Simulation summary

| compound | symmetry | theory | remark | result | measured |
|---|---|---|---|---|---|
| MgTiSi2Te6 | R3 | HSE06 | - | calculated least direct gap 1.53 eV | - |
| mercury gallium sulfide HgGa$_{2}$S$_{4}$ | I-4 | HSE06+D3 | - | calculated least direct gap 2.79 eV; calculated band gap with spin-orbit coupling 2.76 eV; density 5.10 g/cm³; energy above competing phases -36 meV/atom | smallest direct gap = 2.85 eV (single crystal, 300 K, approximate, onset of direct transitions, Schottky barrier photosensitivity spectrum), band gap = 2.84 eV (single crystal, photoelectric measurements), density = 5 g/cm³ (defect chalcopyrite) |
| barium cadmium arsenide Ba$_{2}$CdAs$_{2}$ | Cmc2$_{1}$ | HSE06 | - | calculated least direct gap 1.03 eV | - |
| Cs$_{3}$Be$_{2}$AsS$_{2}$ | C2/m | HSEsol | - | calculated least direct gap 2.10 eV; calculated band gap with spin-orbit coupling 2.07 eV; density 4.01 g/cm³; energy above competing phases 61 meV/atom | - |
| delafossite LaCuO$_{2}$ | - | r2SCANh | - | calculated least direct gap 3.67 eV; density 5.40 g/cm³; energy above competing phases 5 meV/atom | - |
| Cs$_{2}$TiGeO$_{5}$ | R3 | HSE06 | - | calculated least direct gap 5.53 eV; calculated band gap with spin-orbit coupling 5.39 eV | - |
| Gd$_{3}$Mg$_{2}$Si$_{3}$O$_{11}$N | I-4 | HSE06 | - | calculated least direct gap 3.61 eV; calculated band gap with spin-orbit coupling 3.60 eV | - |
| BaTbCuTeS$_{2}$ | Pnma | r2SCAN | 4f levels left out | calculated least direct gap 0.89 eV; calculated band gap with spin-orbit coupling 0.82 eV | - |
| AlSi2S | P-3m1 | r2SCAN | - | calculated least direct gap 1.63 eV | - |
| LiCaCd(BF$_{4}$)F$_{4}$ | I-4m2 | HSE06 | - | calculated least direct gap 7.67 eV | - |
| thallium bismuth telluride TlBiTe$_{2}$ | R-3m | HSE06 | - | calculated least direct gap 0.68 eV; calculated band gap with spin-orbit coupling 0.00 eV | - |
| YMo5ReSe8 | P1 | r2SCAN | - | calculated least direct gap 1.20 eV | - |
| Bi$_{2}$Si$_{3}$O$_{9}$ | P6$_{3}$/m | HSE06 | - | calculated least direct gap 5.09 eV; calculated band gap with spin-orbit coupling 4.79 eV | - |
| WZ GaAs | - | HSE06 | - | calculated least direct gap 1.44 eV; calculated band gap with spin-orbit coupling 1.32 eV | GaAs (cubic, F-43m): band gap = 1.4 eV (298 K); GaAs (phase not stated): band gap = 1.42 eV (crystalline material) |
| strontium tin fluoride SrSn$_{3}$F$_{12}$ | P2$_{1}$ | HSE06 | - | calculated least direct gap 4.91 eV; calculated band gap with spin-orbit coupling 4.87 eV | - |
| sodium gallium selenide NaGaSe$_{2}$ | I4/mcm | HSE06 | - | calculated least direct gap 2.77 eV; calculated band gap with spin-orbit coupling 2.58 eV | - |
| KAlSe2 | I4/mcm | HSE06 | - | calculated least direct gap 3.93 eV; calculated band gap with spin-orbit coupling 3.80 eV; density 3.50 g/cm³; energy above competing phases 37 meV/atom | - |
| lithium niobate-type MgTiO$_{3}$ | - | HSE06 | - | calculated least direct gap 5.31 eV | MgTiO3 (R-3): band gap = 3.7 eV (298 K) |
| SrSn3Se4 | Pm | HSE06 | - | calculated least direct gap 0.96 eV; calculated band gap with spin-orbit coupling 0.84 eV | - |
| InAs$_{3}$O$_{9}$ | Pna2$_{1}$ | HSE06 | - | calculated least direct gap 4.78 eV; calculated band gap with spin-orbit coupling 4.71 eV | - |
| Cu$_{2}$MgAl$_{3}$PS$_{5}$ | P-4 | HSE06 | - | calculated least direct gap 2.74 eV | - |
| KB$_{4}$O$_{6}$ | R-3 | r2SCAN | - | calculated least direct gap 4.08 eV | - |
| LiMgAlSi$_{3}$As$_{6}$ | P2$_{1}$ | r2SCAN | - | calculated least direct gap 1.46 eV | - |
| Ag$_{2}$Si$_{2}$O$_{5}$ | Pbcm | HSE06 | - | calculated least direct gap 3.24 eV | - |